Calculated properties

The removal of one surface atom as AlO(g) on O adsorbed on clean Al(100), coverage 3.1 nm⁻² (A = 1.27 nm² per surface cell) was studied in r2SCAN+rVV10 (remark: not checked against measurements; a rebuilt layer, which a real surface needn't reach; an upper bound), where its E_removal (easiest site found, any ligands from the surface) equals 6.42 eV.

Within rev-vdW-DF2//r2SCAN+rVV10, the removal of one surface atom as CuCl(g) on initially bare Cu(100), after adsorbing 15.8 Cl per nm² (1.01 nm² cell) (remark: not checked against measurements; a rebuilt layer, which a real surface needn't reach; an upper bound) is found to have an E_removal (easiest site found, any ligands from the surface) of 2.20 eV.

Within r2SCAN+rVV10, the removal of one surface atom as HfBr4(g) on initially clean m-HfO2(-111) after O → 2 Br exchange at 1.5 O sites per nm² (A = 1.31 nm² per surface cell) (remark: not checked against measurements; an upper bound) is found to have an E_removal (easiest site found, any ligands from the surface) of 9.25 eV.

Within r2SCAN+rVV10, the removal of one surface atom as SiH2(g) on H-terminated Si(100)-(2×1), one H per dimer atom, with 1.7 HCl per nm² adsorbed (A = 1.18 nm² per surface cell) (remark: not checked against measurements; a rebuilt layer, which a real surface needn't reach; an upper bound) is found to have an E_removal (easiest site found, any ligands from the surface) of 4.83 eV.